Computed values

[r²SCAN+rVV10] Br6ILaSn2 in P21, No. 4: volume per atom = 32.5 Å³ per atom
[r2SCAN] FeNa3O2 in Fmmm, No. 69: largest atomic magnetic moment = 2.59 μ_B, magnetization = 0.00 T
[PBE] CCa8Ge in Fm-3m, No. 225: heat of formation = -0.01 eV per atom
[r2SCAN] I2InK in P4/mmm, No. 123: crystal density = 3.90 g/cm^3, E_hull (compound itself excluded from the hull) = 17 meV per atom, cohesive energy = 2.55 eV per atom
[r²SCAN+U] CsNiVF6 in Imma: net magnetization = 0.00 μB per atom
[r2SCAN] α-TiNBr in Pmmn: crystal density = 4.12 g/cm^3
[r²SCAN+U] FeO2 in Pbca, No. 61: G = 75 GPa, elastic modulus (E) = 199 GPa
[r2SCAN] B2FeHNb2 in P4/mbm, No. 127: bulk modulus K = 250 GPa